## Sc₃Ag₂Zn₃ in P6̄2m, #189
rev-vdW-DF2 results
density of states N(E) averaged over approximately EF ± 0.2 eV: 0.911 states/eV per atom

## SrZnC₂O₆ in R3̄, #148
hybrid DFT (HSE06) results
theoretical band-gap energy: 6.0 eV

## Ta₆BSi₂ in P6̄2m, #189
MACE-MPA-0 (machine-learned potential) results
isotropic shear modulus μ (Hill approximation): 109.3 GPa
polycrystalline Young's modulus (Hill): 278.3 GPa
elastic stiffness constant C11: 337.6 GPa
elastic stiffness constant C12: 153.9 GPa
elastic stiffness constant C13: 133.7 GPa
elastic stiffness constant C33: 323.6 GPa

## KYIn₂Br₆ in R3, #146
DFT (r2SCAN) results
ΔEf: -1.7 eV atom⁻¹

## MgCuZn2Se4 in I-42m
DFT (r2SCAN) results
crystal density: 4.823 g/cm^3
average distance from each atom to its closest neighbor: 2.431 Å
lattice parameter a: 5.646 Å
c-axis length: 11.55 Å
mean bond length between the Cu site and its 4 nearest neighbours: 2.397 Å

## PbSe₂ in I4/mcm, #140, +1.5% [100] uniaxial strain, lateral dimensions fixed
sX-LDA results
theoretical band-gap energy: 0.0 eV

## SrPbAlNbO₆ in F4̄3m, #216
DFT-PBEsol results
Debye temperature from elastic constants: 551.4 K

## Ba₃CoO₆ in C2/m, #12
DFT-PBEsol results
remark: without LO-TO splitting
highest phonon wavenumber at q = 0 (without LO–TO splitting): 641 cm⁻¹

## hcp Ag, under +2.25% shear between [0001] and [112̄0]
hybrid DFT (HSE06) results
density of states N(E) averaged over approximately EF ± 0.2 eV: 0.252 states/eV per atom
average Fermi velocity: 14.53 10⁵ m/s
strain energy per atom: 0.231 meV/atom
shear stress: 0.405 GPa

## ScRhZn₄ in F4̄3m, #216
PBEsol+DMFT results
largest long-lived d-shell local moment in the paramagnetic state: 0.000 μ_B
largest instantaneous d-shell moment m_inst: 1.109 μ_B

## ordered Si₀.₅Sn₀.₅ in Pmma, #51, at a pressure of 8 GPa
r2SCAN0 results
theoretical band-gap energy: 0.9 eV

## ZnInAlSeTe₃ in P1, #1
DFT-PBEsol results
ΔEf: -0.4 eV atom⁻¹

## Rb2PdCl3Br in Amm2
hybrid DFT (HSE06) results
crystal density: 3.139 g/cm^3
average distance from each atom to its closest neighbor: 2.648 Å
lattice parameter a: 4.449 Å
unit cell dimension b: 10.74 Å
c-axis length: 10.26 Å
average nearest-neighbor distance for chlorine atoms: 2.318 Å

## Au₂ZnSiTe₄ in I4̄2m, #121
optB88-vdW results
ΔEf: 0.0 eV atom⁻¹

## LaAgCuAl3 in P-6m2
hybrid DFT (HSE06) results
theoretical band-gap energy: 0.0 eV

## NbW₂Mo₅ in I4/mmm, #139
PET-OMAD-S (machine-learned potential) results
cell volume per atom: 16 Å³ per atom

## CaZnO₂ in Pnma, #62
DD-r2SCANH results
theoretical band-gap energy: 4.9 eV

## AlGa₃N₂AsSb in Pmm2, #25
PET-MAD-S 1.6 (machine-learned potential) results
isotropic shear modulus μ (Hill approximation): 38.27 GPa
polycrystalline Young's modulus (Hill): 101.3 GPa
maximum phonon frequency at Γ (simulation cell): 538.5 cm⁻¹
Poisson's ratio (Hill): 0.323
speed of sound (longitudinal, polycrystalline): 5.152 km/s
speed of sound (shear waves, polycrystal): 2.634 km/s

## CuTaN2 in R-3m
DFT-PBEsol results
remark: doubtful: the gap is so narrow that the bands may be inverted
electron band mass: 0.24 m0

## CsSiS3 in P-1
DFT-PBEsol results
εs: 8

## Cd3ZnSe4 in I-42m
DFT-PBEsol results
remark: without LO-TO splitting
highest phonon wavenumber at q = 0 (without LO–TO splitting): 206 cm⁻¹

## shandite-type Ni₃In₂Se₂, -0.75% (112̄0) biaxial strain
optB88-vdW results
density of states N(E) averaged over approximately EF ± 0.2 eV: 0.550 states/eV per atom

## Mg₂BeHgZn₂TeS₅ in P1, #1
DFT-PBEsol results
isotropic shear modulus μ (Hill approximation): 25.35 GPa
polycrystalline Young's modulus (Hill): 67.14 GPa
maximum phonon frequency at Γ (simulation cell): 511.7 cm⁻¹
Mg₂BeHgZn₂Te₆–Mg₂BeHgZn₂S₆ mixing energy (C2 endmembers as reference): 10.07 meV/atom
Poisson's ratio (Hill): 0.324
speed of sound (longitudinal, polycrystalline): 4.734 km/s

## MgScPt in Cmcm, -4.5% biaxial strain in the (001) plane
PET-OMat-S (machine-learned potential) results
remark: without LO-TO splitting
highest phonon wavenumber at q = 0 (without LO–TO splitting): 337 cm⁻¹